Q: What does SCAN give for AlBiFe2O6 (R3) (+1.5% strain along [0001], no Poisson relaxation)?
A: The harmonic average of the effective mass of holes over crystal directions is 1.451 m0 and the largest local spin magnetic moment μ_spin is 3.972 μB.

Task: estimate the BLYP result for Li5Cl4Br (R-3m).
Answer: harmonic average of the effective mass of holes over crystal directions 0.863 m0

Task: estimate the SCAN result for WSe3 (tungsten triselenide) (P-42_1m).
Answer: harmonic average of the effective mass of holes over crystal directions 1.017 m0

Q: What does r²SCAN give for Ba2ScTaO6 (Pmm2) (+3% strain along [100], no Poisson relaxation) (remark: doubtful)?
A: The harmonic average of the effective mass of holes over crystal directions is 1.781 m0.

Q: What does GLLB-SC give for AlBN2 (Pmm2) (at 3 GPa) (remark: doubtful)?
A: The harmonic average of the effective mass of holes over crystal directions is 1.058 m0.

Q: What does mBJ give for MgIn2HfO6 (P-3m1) (remark: doubtful)?
A: The harmonic average of the effective mass of holes over crystal directions is 2.493 m0.

Task: estimate the GFN1-xTB (tight binding) result for GeSi5 (Pmma) (-2.4% uniaxial strain parallel to [010]) (remark: doubtful: the gap is so narrow that the bands may be inverted).
Answer: harmonic average of the effective mass of holes over crystal directions 0.279 m0

Experimentally, GaN (hexagonal, P63mc) has a hole mass of 0.6 m_e (298 K).
Q: What does PBE+SOC give for zinc-blende gallium nitride?
A: The harmonic average of the effective mass of holes over crystal directions is 0.365 m0.

Task: estimate the r2SCAN+rVV10 result for BaK2S2 (P-3m1) (+1% uniaxial strain parallel to [11-20]) (remark: doubtful).
Answer: harmonic average of the effective mass of holes over crystal directions 2.543 m0

Task: estimate the r²SCAN result for InGaAl2O6 (R3) (remark: doubtful).
Answer: harmonic average of the effective mass of holes over crystal directions 1.652 m0

Q: What does LDA give for HgSO4 (mercuric sulfate) (F-43m) (remark: doubtful)?
A: The harmonic average of the effective mass of holes over crystal directions is 6.085 m0.

Q: What does PBE+D3(BJ) give for Ga3AlO6 (Cm)?
A: The harmonic average of the effective mass of holes over crystal directions is 3.898 m0.

Q: What does GGA-PBE give for YLuAl2O6 (P-3m1) (biaxially strained by +1.6% in the (0001) plane, cell otherwise fixed)?
A: The harmonic average of the effective mass of holes over crystal directions is 1.206 m0 and the half-trace of the in-plane stress tensor (compression negative) is 5.588 GPa.

Q: What does WC give for Zn2CdGa2GeO8 (Cm) (-1.5% uniaxial strain parallel to [010]) (remark: doubtful)?
A: The harmonic average of the effective mass of holes over crystal directions is 2.187 m0.

Q: What does GGA-PBE give for ZnSO4 (F-43m) (at 4.5 GPa) (remark: doubtful)?
A: The harmonic average of the effective mass of holes over crystal directions is 7.233 m0.

Task: estimate the GFN1-xTB (tight binding) result for WMoS4 (P-6m2) ((0001) plane strained biaxially by +1%) (remark: doubtful: it relaxed to a cell whose proportions differ from the given one's by over 8%).
Answer: harmonic average of the effective mass of holes over crystal directions 0.690 m0, strain energy per atom 2.254 meV/atom and half-trace of the in-plane stress tensor (compression negative) 2.060 GPa

Task: estimate the WC result for Ba2LaNbS6 (C2/m) ((001) plane strained biaxially by +0.8%).
Answer: harmonic average of the effective mass of holes over crystal directions 1.304 m0

Q: What does GGA-PBEsol give for Tl3GeF7 (P4/mbm) ((001) plane strained biaxially by +1.6%) (remark: doubtful)?
A: The harmonic average of the effective mass of holes over crystal directions is 1.194 m0.

Task: estimate the PBE+D3 result for MgZnO2 (P3m1) (-1.5% uniaxial strain parallel to [0001]).
Answer: harmonic average of the effective mass of holes over crystal directions 1.077 m0

Q: What does r²SCAN give for ZnGe2O5 (P-1)?
A: The harmonic average of the effective mass of holes over crystal directions is 2.666 m0.

Task: estimate the optB88-vdW result for MgGe2ZrO5 (P3m1).
Answer: harmonic average of the effective mass of holes over crystal directions 4.292 m0

Task: estimate the GGA-PBE result for YScLa2O6 (P-3m1) (remark: doubtful).
Answer: harmonic average of the effective mass of holes over crystal directions 3.524 m0

Q: What does GGA-PBE give for Y2ScInN4 (R3m) ((11-20) plane strained biaxially by +1%)?
A: The harmonic average of the effective mass of holes over crystal directions is 0.443 m0, the strain energy per atom is 2.779 meV/atom and the half-trace of the in-plane stress tensor (compression negative) is 3.399 GPa.

Q: What does GGA-PBEsol give for Mg2HgZnO4 (Amm2) (remark: doubtful)?
A: The harmonic average of the effective mass of holes over crystal directions is 0.840 m0.

Q: What does GGA-PBE give for BaPbSn2O6 (Amm2)?
A: The harmonic average of the effective mass of holes over crystal directions is 1.579 m0.

Task: estimate the GGA-PBE result for Pb2SnTiO6 (P4mm).
Answer: harmonic average of the effective mass of holes over crystal directions 0.696 m0, Voigt–Reuss–Hill shear modulus 29.70 GPa, E_VRH 78.15 GPa, stiffness matrix element C11 175.0 GPa and stiffness matrix element C12 92.20 GPa

Q: What does WC give for SnGeSe2 (Pmn2_1)?
A: The harmonic average of the effective mass of holes over crystal directions is 0.218 m0.

Task: estimate the GGA-PBE result for MgZn3O4 (R3m) (biaxially strained by -1.5% in the (10-10) plane, cell otherwise fixed).
Answer: harmonic average of the effective mass of holes over crystal directions 0.601 m0, strain energy per atom 5.522 meV/atom and half-trace of the in-plane stress tensor (compression negative) -4.596 GPa

Task: estimate the GGA-PBEsol result for TiSiN2O (Cc) (remark: doubtful).
Answer: harmonic average of the effective mass of holes over crystal directions 2.187 m0

Q: What does GGA-PBEsol give for YGa4N5 (R-3m) (remark: doubtful)?
A: The harmonic average of the effective mass of holes over crystal directions is 0.930 m0.

Q: What does GGA-PBEsol give for RbBe2BO3F2 (R32) (-3% strain along [0001], no Poisson relaxation)?
A: The harmonic average of the effective mass of holes over crystal directions is 2.574 m0, the strain energy per atom is 1.365 meV/atom and the σ_uniaxial (tensile > 0) is -1.058 GPa.

Task: estimate the PBEsol+D3(BJ) result for MgHg3Ge2Se8 (C2) ((001) plane strained biaxially by -0.8%).
Answer: harmonic average of the effective mass of holes over crystal directions 0.125 m0, strain energy per atom 0.979 meV/atom and half-trace of the in-plane stress tensor (compression negative) -0.694 GPa